At the SevenNet-l3i5 (machine-learned potential) level, Ga₃Al₂PSb₄ (11-20) [R3m] (t_film = 4.2 Å) shows a γ_surf of 0.39 J/m².
At the r2SCAN level, W₂S₂SeTe [Cm] shows a hole effective mass mh* harmonically averaged over directions of 0.933 m_e.
According to HISS, a Bi-for-P substitution (Bi_{P}) (next to 6 Nb) in Ta₃Nb₅As₃P₅ [P1] (sublattice concentration 1/10) has a density of states N(E) averaged over approximately EF ± 0.4 eV of 0.144 states/eV per atom.
According to LDA, a neutral interstitial F atom (Fᵢ) in Pt₃SnSeS₇ [Cm] (24-atom supercell, elemental reference states) (remark: doubtful: it includes the strain energy of another functional's geometry) has a formation energy of -1.19 eV.
According to HSE06, CaZrV₂O₈ [I-4m2] has a calculated VBM–CBM gap of 4.07 eV.
According to r2SCAN, a neutral O-site vacancy (V_{O}) in cristobalite silicon dioxide [P4₁2₁2] (24-site supercell) has a median energy of optical excitations of 13.20 eV.
According to HSE06, the (100) surface of BaInP [Pnma] (11.4 Å film) (remark: doubtful: it includes the strain energy of another functional's geometry) has a γ_surf of 0.79 J/m².
At the HSEsol level, a Mn-for-Si substitution (Mn_{Si}) in chalcopyrite cadmium silicon arsenide (10% Mn-doped) (remark: doubtful: the cell isn't fully relaxed) shows a calculated largest Eg near the Fermi energy of 1.052 eV, a calculated gap between the highest occupied and lowest unoccupied levels of 0.000 eV, a net spin magnetisation per cell of 3 μ_B and a highest spin moment of any atom of 4.087 μ_B. In experiments on undoped CdSiAs2 (chalcopyrite, I-42d), the band gap is 1.55 eV (298 K, direct).
At the r2SCAN level, a neutral Nb-site vacancy (V_{Nb}) (next to 5 Ge and 5 Pt) in NbPtGe [P2₁/m] (36-atom supercell, elemental reference states) shows a formation energy of 0.79 eV.
According to rev-vdW-DF2, CaTeMoO₆ [P-42₁m] has a strong-absorption onset (α = 10 μm⁻¹) of 3.179 eV, a reflectivity at 589 nm of 17.85 %, an index of refraction at 589 nm of 2.463, an imaginary refractive index (589 nm) of 0.000, an index of refraction at 193 nm of 2.405 and an imaginary refractive index (193 nm) of 1.396.
At the PBEsol+DMFT level, cubic BaFeO₃ shows a largest screened d-shell local moment in the paramagnetic phase of 3.808 μ_B and a largest instantaneous d-electron local moment of 3.963 μ_B.
At the HSE06 level, LiNbO3-type TiNiO₃ (remark: not the ground state) shows a calculated VBM–CBM gap of 3.69 eV.
According to r2SCAN, a Ca-for-Te substitution (Ca_{Te}) in beta-tellurium trioxide (sublattice concentration 1/8) has a lattice parameter a of 4.956 angstrom, a lattice parameter c of 13.45 angstrom, an average distance from the impurity site to the 6 nearest atoms of 2.236 angstrom and an atomic volume change ΔΩ/Ω0 of 3.312 %.
According to HSE06, LiCaSb (001) [Pnma] (t_film = 16.4 Å) has a calculated VBM–CBM gap of 1.20 eV.
At the r2SCAN level, Hf₄MoGe₃ (101) [I4/mcm] (t_film = 9.3 Å) shows a γ_surf of 1.90 J/m².
At the r2SCAN level, Zr₃Ni₄Ge₂Si₂ [Immm] shows a volume per atom of 14.5 Å³/atom.
At the r2SCAN level, Ni₈P [I4/mmm] shows a density of states N(E) averaged over approximately EF ± 0.4 eV of 0.986 states/eV per atom, a spin polarization around the Fermi energy of -53.32 % and a highest spin moment of any atom of 0.591 μ_B.
At the mBEEF level, YScAlIn₃Te₆ [C2] shows a calculated VBM–CBM gap of 0.00 eV.
According to r2SCAN+SOC, Ir₂Al₈Ge (010) [C2/m] (t_film = 7.1 Å) has a density of states N(E) averaged over approximately EF ± 0.2 eV of 0.370 states/eV per atom.
According to r2SCAN, Zr₄CoRu₃Si₄ [P-1] has a mass per unit volume of 7.344 g/cc, an average nearest-neighbor distance of 2.478 angstrom, a lattice parameter a of 5.240 angstrom, a b-axis lattice constant of 6.489 angstrom, a lattice parameter c of 6.513 angstrom and an avg. distance from Co to its 6 NNs of 2.471 angstrom.
At the PBEsol level, a neutral Sn-site vacancy (V_{Sn}) in a sheet of LiSnBr₃ (20-site supercell) (remark: doubtful) shows an electron affinity (EA) of 5.31 eV.
According to r2SCAN, a neutral Ru-site vacancy (V_{Ru}) (next to 9 Al, 4 Ni and 1 Ru) in Ru₃NiAl₆ [Amm2] (30-site supercell) has a mean outward relaxation of the nearest neighbours around the defect of -0.029 angstrom and a max. displacement of host atoms of 0.159 angstrom.
According to PBEsol, Cr₂ZrS₄ (001) [C2/m] (t_film = 16.2 Å) has an average nearest-neighbor distance of 2.378 angstrom, an extent of the slab's atomic coordinates along the surface normal of 14.05 angstrom and a smallest interatomic separation of 2.305 angstrom.
According to HSE06, Ca₅ZnO₆ (010) [C2/m] (t_film = 14.9 Å) has an ionization potential (IP) of 4.19 eV.
According to LDA, Au₈In₂Ge (001) [Immm] (t_film = 11.8 Å) has a work function φ of 4.57 eV.
At the PBEsol level, a neutral Pt interstitial in HfPtSi [P21/m] (36-atom cell, from the pure elements) shows a formation energy of 3.92 eV.
At the HSE06 level, Ga substituting for Cd (site 1 of 5) in Cd5Zn3S3Se5 [P3m1] (20% Ga) shows a calculated largest Eg near the Fermi energy of 0.210 eV and a calculated gap between the highest occupied and lowest unoccupied levels of 0.000 eV.
According to vdW-DF2, a neutral Ge-site vacancy (v_{Ge}) in Ti₃VSi₂Ge₂ [Pmmm] (32-site supercell) has a density of states N(E) averaged over approximately EF ± 0.4 eV of 0.744 states/eV per atom.
According to MS0, a Pb-for-Ge substitution (Pb_{Ge}) (site 3 of 3) in K₂Cu₃Ge₅O₁₄ [P-1] (sublattice concentration 1/5) has a net spin magnetisation per cell of 2.999 μ_B and a highest spin moment of any atom of 0.704 μ_B.
At the PBEsol level, Ni substituting for Pd in Ba4Pd3 [I-43d] (1 in 12) shows a density of states N(E) averaged over approximately EF ± 0.4 eV of 0.551 states/eV per atom.
According to HSE06, a Rh-for-Cu substitution (Rh_{Cu}) in CZTSe (Cu₂ZnSnSe₄) [I-42m] (sublattice concentration 1/8) (remark: doubtful: the moment doesn't fit the electron count, so bands are partly filled on this k-mesh) has a calculated gap between the highest occupied and lowest unoccupied levels of 0.000 eV, a net spin magnetisation per cell of 2.25 μ_B and a highest spin moment of any atom of 1.385 μ_B.
According to r2SCAN, Cs₄IrO₄ (010) [C2/m] (t_film = 10.0 Å) has a highest spin moment of any atom of 1.657 μ_B.